Q: What does r²SCAN+rVV10 give for the tetragonal Sn (100)/bcc Mo (110) interface?
A: The ideal work of separation is 3.21 J/m^2, the closest atomic contact across the interface is 2.82 Å and the Φ(Sn) − Φ(Mo) is -0.539 eV.

Q: What does r²SCAN+rVV10 with HSE06 band edges give for P63/mmc Na3P(10-11) on Cmce KO(110)?
A: The valence band lineup (Na3P measured from KO) is 1.77 eV and the conduction band lineup (Na3P measured from KO) is -1.31 eV.